Computed values

When a gate stack of TiC, 1.8 nm of HfO$_2$ and 0.74 nm of interfacial SiO$_2$ with 2 scandium atom(s) incorporated in the cap plane and 3 nitrogen atom(s) in the oxygen plane is calculated with PBEsol, the interfacial separation energy is 6.92 J m-2.